Calculated properties

- In<sub>2</sub>Te (space group R-3m): BLYP density of states within about 0.2 eV of the Fermi energy 0.087 states/eV per atom